r2SCAN+D3(BJ) gives Tl3AlGa2Se4Te2 (Cm) (remark: doubtful: the gap is so narrow that the bands may be crossed or inverted) a calculated band gap of 0.07 eV.
HSE06 gives Mg2MnBr6 (P-31m) a calculated band gap of 4.82 eV.